DFT results

## Cu2NiZn in #123, -1.5% uniaxial strain along [001]
GGA-PBE results
mean density of states in a window of roughly ±0.2 eV centred on EF: 0.291 states/eV per atom
mean magnitude of the group velocity on the Fermi surface: 6.302 10⁵ m/s
energy relative to the unstrained structure: 0.972 meV/atom
uniaxial stress (tension positive): -1.620 GPa

## Ge2SnTe3 in #71
PET-OMat-S (machine-learned potential) results
mean atomic volume: 29.0 Å³/atom